DFT results

r2SCAN+rVV10 predicts that the band of the O-H stretch of OH bonded to two Al (the highest in wavenumber of 3 such; one mode per cell) on amorphous Al2O3 with 7.2 OH per nm² (1.1 nm² cell) (remark: one small patch, and a learned potential made the glass) has a mean length of the stretching bonds of 0.957 Å and a Cartesian force constant between the bond's two atoms (along the bond) of 51.2 eV/Å².

DFT-r2SCAN predicts that the Σ17(223) symmetric tilt grain boundary with rotation axis [1-10] in bcc niobium (remark: not checked against measurements) has a work of separation to the crystal's plain, relaxed faces of 4.17 J/m² and a work of cleaving the perfect crystal on the boundary's planes of 5.10 J/m².

B2GP-PLYP-D3(BJ)//ωB97X-D3(BJ) gives the gas-phase electron-impact dissociative ionization e + Ta(O)H2 → TaH2⁺ + O + 2e (remark: not checked against measurements) a thermochemical threshold energy at 0 K of 16.02 eV.

harmonic transition-state theory on RPBE//rev-vdW-DF2 gives the reaction Ir(C2H4)2(Cp)* + O* → Ir(cyclo[CCHCHCHCH])(C2H4)2* + OH* on Ir(111) (remark: a lower path, on which other bonds change too, may exist) a log10 of the forward rate constant in s⁻¹ (200 °C, per site at unit coverages) of 7.0, a log10 of the forward rate constant in s⁻¹ (300 °C, per site at unit coverages) of 8.1, a log10 of the forward rate constant in s⁻¹ (400 °C, per site at unit coverages) of 8.8 and a log10 of the backward rate constant in s⁻¹ (300 °C, per site at unit coverages) of -3.7.

r2SCAN+rVV10 gives the reaction O(surface) + 2 HCl(g) → 2 Cl(surface) + H2O(g) on originally adsorbate-free amorphous InGaZnO4 following oxygen-to-chlorine exchange (7.7 O removed per nm², 2 Cl added per O removed) (1.16 nm² cell) (remark: not checked against measurements; a rebuilt layer, which a real surface needn't reach; one patch of a glass that a learned potential made) a mean reaction energy (from zero up to this coverage) of -1.84 eV and a mean reaction energy (from 6.0 per nm² up to this coverage) of -1.14 eV.

ωB97M-V/SMD//B3LYP-D4 gives aqueous Si–N cleavage of the Si(OH)3-NH2 cluster model of SiN_x with water as the reactant and NH3 as the promoter (3 further explicit waters, etchant at 1 mol/L, associative path) (remark: this method missed its lab check; ωB97M-V's Si-N barriers are far below those from measured etch rates) a gas-phase electronic part of the Gibbs energy barrier at 25 °C of 11.1 kJ/mol, a continuum solvation part of the Gibbs energy barrier at 25 °C of -27.1 kJ/mol, a zero-point part of the Gibbs energy barrier at 25 °C of 11.8 kJ/mol, a thermal enthalpy part of the Gibbs energy barrier at 25 °C of 0.6 kJ/mol and an entropic (-TΔS) part of the Gibbs energy barrier at 25 °C of 48.0 kJ/mol.

transition-state theory on optB88-vdW//r2SCAN+rVV10 (no better than guessing on published processes) predicts that the initial uptake of MoOCl4 after the inhibitor bis(dimethylamino)dimethylsilane (100 Pa; a layer with a one-molecule gap in each cell wherever it stays) on clean Mo(110) vs. amorphous SiO2 with 4.1 OH/nm² (precursor at 10 Pa) (remark: r2SCAN+rVV10 missed its lab check on sticking probabilities; first steps on ideal surfaces, not a film's selectivity; one patch of a glass that a learned potential made; the slab has a lower form; this approach missed its lab check on selectivity; uptake on Mo(110) is rough) has a log10 of the uptake rate on Mo(110) over that on SiO2 (250 °C) of 4.8.

B3LYP-D4/C-PCM with no outer waters predicts that aqueous [Co(C2H3N3)(H2O)5]³⁺ (octahedral, singlet, ligand bound by 1 ring N, protonated at ring N; ligand, in any protonation state: 1,2,4-triazole) has a highest harmonic wavenumber of 3764 cm-1.

DFT-PBEsol predicts that Hf0.5Zr0.5O2, polar orthorhombic phase (Pca21) ((001) film at +1% biaxial strain, one quasi-random Hf16Zr16O64 cell) (remark: not checked against measurements) has a mean static permittivity (at fixed strain) of 25.4, a static permittivity normal to the film (at fixed strain) of 25.5, a mean optical permittivity of 5.33, a static permittivity along the long axis a (at fixed strain) of 22.0, a static permittivity along b (at fixed strain) of 28.6 and a static permittivity along the polar axis c (at fixed strain) of 25.5.

ωB97M-V//ωB97X-D3(BJ) predicts that the gas-phase reaction Mo(CO)5 + Si(NH2)(OSiH3)3 → MoH(NHSi(OSiH3)3)(CO)5 (second reactant: a molecular model of an amino group on oxide; surface modeled: silicon oxynitride) has a Eckart tunneling factor at the highest transition state (100 °C) of 2.3, a Eckart tunneling factor at the highest transition state (200 °C) of 1.6, a Eckart tunneling factor at the highest transition state (300 °C) of 1.4 and a Eckart tunneling factor at the highest transition state (400 °C) of 1.3.

r2SCAN ΔSCF on r2SCAN+rVV10 geometries gives an S atom (in F3S; bonded to 3 F, and to Si of the surface) of reacted SF6 (split into F3S (on Si) and 3 × F (on Si)) on Si(100)-p(2×2) (clean, buckled dimers) (coverage 0.85 per nm²) (remark: its lab check passed, but had no case like this; other products may be lower; less sure, as electrons probably drifted into a level that the hole pulls down) a core-level S 2p3/2 binding energy (from the vacuum level of the adsorbate-free surface, calibrated to one measured line) of 171.45 eV.

ωB97M-V//ωB97X-D3(BJ) predicts that the reactant complex of the gas-phase ligand exchange AlCl3 + Al(CH3)3 → Al(CH3)Cl2 + Al(CH3)2Cl (singlet) (remark: not checked against measurements) has an enthalpy at 298 K relative to the separated reactants of -52.2 kJ/mol.

BEEF-vdW on rev-vdW-DF2 geometries predicts that an ordered monolayer of the thiol C12H26S (R-SH → RS* + ½ H2, R = dodecyl) on bare Cu(100) (4.51 molecules per nm², 2 per cell) (remark: this kind of calculation missed its lab check; without the metal adatoms that real thiolates bind; such changes were mostly too negative) has a change in work function on coating of -1.74 eV.

r2SCAN+rVV10 predicts that a rutile TiO2/HfO2 (101) superlattice (2 and 1 cation planes in turn, stress-free, space group P21/c) (remark: not checked against measurements; the rutile cell can't hold a distortion that may lower it) has a mean bond length of Ti of 1.960 Å, a shortest bond of Ti of 1.905 Å, an effective coordination number of Ti of 5.9, a largest displacement of Ti from its ideal site of 0.09 Å, a mean bond length of Hf of 2.068 Å and a shortest bond of Hf of 2.052 Å.

rev-vdW-DF2 gives C2H4 adsorbed on bare CoSi2(111), ending in a Si-Co-Si trilayer (coverage 0.91 per nm², intact) (remark: distant slab atoms move, so it may depend on the cell's size) a shortest bond from adsorbate C to surface Si of 1.95 Å.

transition-state theory on HSE06-D3(BJ)//r2SCAN+rVV10 gives the reaction N-H* + MoO2(acac)2 → N-MoO2(acac)* + Hacac (MoO2(acac)2 = bis(acetylacetonato)dioxomolybdenum) at a full inhibitor layer of acetic acid (bound by AcOH + NH2* → C2H3O2* + NH3; 4.3 per nm²), less one molecule per cell, on a-Si3N4 slab terminated by NH2 (4.3 nm⁻²) and NH (4.3 nm⁻²) (1.16 nm² cell, gas at 10 Pa) (remark: not checked against measurements; crowded by its periodic images; its edge-sharing tetrahedra may be unusually reactive; one patch of a glass that a learned potential made; the slab has a lower form; with estimated vibrations) a Arrhenius activation energy of the reaction from the adsorbed state (250 °C) of 1.46 eV and a log10 of the rate constant of the reaction from the adsorbed state in s⁻¹ (250 °C) of -3.4.

r2SCAN ΔSCF gives an O atom (bonded to 2 Mo at 2.15 to 2.27 Å and 2 Hf at 2.17 to 2.21 Å; 1.6 Å into the monoclinic HfO2(010) from the electrode's outer plane) in a stack of monoclinic HfO2(010) between Mo(110) electrodes (remark: atoms' shifts narrowly missed their lab check; one small model of the interface; the shift's zero is unsure by a few tenths of an eV) a core-level O 1s binding-energy shift (relative to the mean line 3 to 5.5 Å from the metal in the monoclinic HfO2(010)) of -0.29 eV.

ωB97M-V//ωB97X-D3(BJ) predicts that the gas-phase dissociation MoCl3(NCMe) → MoCl2(NCMe) + Cl (NCMe: acetonitrile) (remark: not checked against measurements) has a bond dissociation energy at 0 K of 3.12 eV.

RPBE//rev-vdW-DF2 gives adsorbed CCHCHCHCC on Al-terminated Al3Ti(110) (remark: the same calculation in rev-vdW-DF2 missed its lab check) a formation energy (against CH4(g) and H2(g)) of 10.07 eV.

ωB97M(2)//PBE0-D3(BJ) gives the gas-phase reaction Ag(C5Me5) → Ag + C5Me5 (remark: not checked against measurements) a bond dissociation enthalpy at 298 K of 117.7 kJ/mol.

ωB97M-V/C-PCM//B3LYP-D4 gives the aqueous cleavage of the Si-O bond of SiF3-OSi(OH)3 (a cluster model of SiO2) by HF2⁻ (3 further explicit waters, etchant at 1 mol/L, associative path) (remark: this method missed its lab check) a Gibbs energy barrier at 25 °C (largest rise from the reactants or any minimum reached first) of 24.0 kJ/mol and a log10 of the Eyring rate per bond in s⁻¹ (25 °C, 1 mol/L of etchant) of 8.6.

optB88-vdW//rev-vdW-DF2 gives HF adsorbed on the Co (0001) facet (remark: the same calculation in rev-vdW-DF2 missed its lab check on binding energies) a harmonic free energy of adsorption at 10 Pa (200 °C) of 0.69 eV, a harmonic free energy of adsorption at 10 Pa (300 °C) of 0.87 eV and a harmonic free energy of adsorption at 10 Pa (400 °C) of 1.05 eV.

scalar-relativistic ωB97M-V predicts that an isolated pair of neutral Ar and Hg atoms (lowest electronic state found, relative to the separate atoms) (remark: not checked against measurements) has an interaction energy (0.3 Å apart) of 8342.0 eV, an interaction energy (0.35 Å apart) of 5623.7 eV, an interaction energy (0.4 Å apart) of 3902.3 eV, an interaction energy (0.45 Å apart) of 2770.2 eV, an interaction energy (0.5 Å apart) of 2016.7 eV and an interaction energy (0.6 Å apart) of 1142.9 eV.

r2SCAN+rVV10 gives a 5-atom Mo cluster on α-cristobalite SiO2(101) with 4.9 Cl per nm² (remark: this method missed its lab check; reactions weren't searched for, so a lower one may exist) an energy of a form that breaks surface bonds, relative to the lowest intact form of -3.28 eV.